[r²SCAN] YIr3(100) in C2/m, #12, 12.9 Å thick: mean nearest-neighbour (NN) spacing = 2.664 angstrom, vertical distance between the film's topmost and bottommost nuclei = 11.58 angstrom, minimum distance between any two atoms = 2.473 angstrom